First-principles data

[rev-vdW-DF2] CH₃CHC adsorbed on the Al/Cu-terminated (101) surface of θ-CuAl₂: d(C_ads–Al_surf), shortest = 1.99 Å, d(C_ads–Cu_surf), shortest = 2.10 Å, r_max(C–C), adsorbate-internal bonds = 1.50 Å, length of the C–H bond in the adsorbed state = 1.10 Å
[rev-vdW-DF2] adsorbed cyclo[CH₂CH₂CHCHCH₂CHCHCH] on η2-phase CuAl(001) with Al/Cu termination (lattice axes ordered b < c < a): d(C_ads–Al_surf), shortest = 2.05 Å, r_max(C–C), adsorbate-internal bonds = 1.56 Å
[rev-vdW-DF2] tmm adsorbed on Al-terminated Ni2Al3(10-11), tmm: trimethylenemethane: d(C_ads–Al_surf), shortest = 2.13 Å, r_max(C–C), adsorbate-internal bonds = 1.45 Å
[rev-vdW-DF2] acac adsorbed on Al-terminated NiAl(100), acac: acetylacetonate: d(C_ads–Al_surf), shortest = 2.00 Å, d(O_ads–Al_surf), shortest = 1.82 Å, r_max(C–C), adsorbate-internal bonds = 1.57 Å, maximum C-O bond length within the adsorbate = 1.55 Å
[rev-vdW-DF2] CH3NCH2 adsorbed on Al-terminated D023-ZrAl3(110): d(C_ads–Al_surf), shortest = 2.00 Å, d(N_ads–Al_surf), shortest = 1.91 Å, d(N_ads–Zr_surf), shortest = 2.56 Å, maximum C-H bond length within the adsorbate = 1.11 Å, maximum C-N bond length within the adsorbate = 1.49 Å